When ordered ReSe1.5S0.5 in P-1 is calculated with DD-r²SCANH with spin-orbit coupling, the minimum direct energy gap less the fundamental gap with the dielectric-dependent hybrid DD-r²SCANH is 0.03 eV.

We ran DD-r²SCANH on F6 Li2 Si1 in P-31m and found that its minimum direct energy gap less the fundamental gap with the dielectric-dependent hybrid DD-r²SCANH is 0.03 eV.

We ran DD-r²SCANH with spin-orbit coupling on In1 Mg3 Na1 Te5 in C222_1 and found that its minimum direct energy gap less the fundamental gap with the dielectric-dependent hybrid DD-r²SCANH is 0.00 eV.

When As2 S11 Si4 in C2 is calculated with DD-r²SCANH with spin-orbit coupling, the minimum direct energy gap less the fundamental gap with the dielectric-dependent hybrid DD-r²SCANH is 0.00 eV.

When Ba1 Hf1 N2 in P4/nmm is calculated with DD-r²SCANH with spin-orbit coupling, the minimum direct energy gap less the fundamental gap with the dielectric-dependent hybrid DD-r²SCANH is 0.00 eV.

We ran DD-r²SCANH with spin-orbit coupling on BaAu2SnS4 in C2221 and found that its minimum direct energy gap less the fundamental gap with the dielectric-dependent hybrid DD-r²SCANH is 0.39 eV.

We ran DD-r²SCANH with spin-orbit coupling on Ba2 N1 O3 Ta1 in Pnma and found that its minimum direct energy gap less the fundamental gap with the dielectric-dependent hybrid DD-r²SCANH is 0.00 eV.

When Li3BN2 in C2/m is calculated with DD-r²SCANH, the minimum direct energy gap less the fundamental gap with the dielectric-dependent hybrid DD-r²SCANH is 0.84 eV.

We ran DD-r²SCANH with spin-orbit coupling on F6 Na1 Sb1 in R-3 and found that its minimum direct energy gap less the fundamental gap with the dielectric-dependent hybrid DD-r²SCANH is 0.02 eV.

We ran DD-r²SCANH with spin-orbit coupling on O2 Rb1 Y1 in R-3m and found that its minimum direct energy gap less the fundamental gap with the dielectric-dependent hybrid DD-r²SCANH is 0.18 eV.

We ran DD-r²SCANH on Al1 O4 P1 in P-42_1c and found that its minimum direct energy gap less the fundamental gap with the dielectric-dependent hybrid DD-r²SCANH is 0.00 eV.

When B1 Li1 O2 in I-42d is calculated with DD-r²SCANH, the minimum direct energy gap less the fundamental gap with the dielectric-dependent hybrid DD-r²SCANH is 0.07 eV.

We ran DD-r²SCANH with spin-orbit coupling on Au2 Hg1 S2 in C2/m and found that its minimum direct energy gap less the fundamental gap with the dielectric-dependent hybrid DD-r²SCANH is 0.26 eV.

When tetragonal Zn2TiO4 is calculated with DD-r²SCANH with spin-orbit coupling, the minimum direct energy gap less the fundamental gap with the dielectric-dependent hybrid DD-r²SCANH is 0.00 eV.

When TlBa2SbO6 in R-3 is calculated with DD-r²SCANH with spin-orbit coupling, the minimum direct energy gap less the fundamental gap with the dielectric-dependent hybrid DD-r²SCANH is 0.00 eV.

We ran DD-r²SCANH with spin-orbit coupling on Rb3 Se4 V1 in Pnma and found that its minimum direct energy gap less the fundamental gap with the dielectric-dependent hybrid DD-r²SCANH is 0.00 eV.

We ran DD-r²SCANH with spin-orbit coupling on Cu1 Li5 O4 in C2/m and found that its minimum direct energy gap less the fundamental gap with the dielectric-dependent hybrid DD-r²SCANH is 0.46 eV.

When Al1 Li3 P2 in Ibam is calculated with DD-r²SCANH, the minimum direct energy gap less the fundamental gap with the dielectric-dependent hybrid DD-r²SCANH is 0.30 eV.

We ran DD-r²SCANH on Al1 F6 Li3 in R3 and found that its minimum direct energy gap less the fundamental gap with the dielectric-dependent hybrid DD-r²SCANH is 0.04 eV.

When F2 Hg3 S2 in I2_13 is calculated with DD-r²SCANH with spin-orbit coupling, the minimum direct energy gap less the fundamental gap with the dielectric-dependent hybrid DD-r²SCANH is 0.16 eV.

When F3 K1 Li2 in Cmc2_1 is calculated with DD-r²SCANH, the minimum direct energy gap less the fundamental gap with the dielectric-dependent hybrid DD-r²SCANH is 0.06 eV.

We ran DD-r²SCANH on CaB4O7 in Pmn21 and found that its minimum direct energy gap less the fundamental gap with the dielectric-dependent hybrid DD-r²SCANH is 0.34 eV.

We ran DD-r²SCANH with spin-orbit coupling on Rh2O3 in R-3c and found that its minimum direct energy gap less the fundamental gap with the dielectric-dependent hybrid DD-r²SCANH is 0.19 eV.

We ran DD-r²SCANH with spin-orbit coupling on Li6 N2 O1 Sr1 in R3m and found that its minimum direct energy gap less the fundamental gap with the dielectric-dependent hybrid DD-r²SCANH is 0.71 eV.